## HfS2, P-3m1 phase, with 2.08% of Hf replaced by Nb (3.1 × 10^20 cm^-3), bulk layered crystal, periodic array of neutral dopants, at the undoped r2SCAN+rVV10 lattice, site symmetry 2/m, no spin-orbit coupling
r²SCAN on r²SCAN+rVV10 geometries results
remark: not checked against measurements; another form is close in energy, and other methods may prefer it
atom-projected weight of Nb at the conduction band edge EC: 9.7 %
conduction band edge spin splitting (minority minus majority): -0.097 eV

## MgZnO2 (Pmc21) with Nb on 3.12% of the Zn sites (6.6×10²⁰ cm⁻³), ordered alloy, periodic array of neutral dopants, at the undoped r2SCAN lattice, no spin-orbit coupling
LAK on r²SCAN geometries results
remark: not checked against measurements
atom-projected weight of Nb at the conduction band edge EC: 11 %
conduction band edge spin splitting (minority minus majority): 0.029 eV